Computed values

r2SCAN+rVV10//rev-vdW-DF2 predicts that the dissociation of adsorbed SiBr₂Cl₂ into adsorbed SiBr₂Cl and adsorbed Cl on the Si-terminated (021) surface of ZrSi₂ (c < a < b setting) (remark: not checked against measurements) has a ΔE_r (each adsorbed species calculated separately) of -1.82 eV. RPBE//rev-vdW-DF2 gives the reaction Hdmap* → dmap* + H* on Al-terminated Ni2Al3(10-11) (Hdmap: 1-dimethylamino-2-propanol, dmap: 1-dimethylamino-2-propoxide) (remark: not checked against measurements) a ΔE_r (each adsorbed species calculated separately) of -1.62 eV.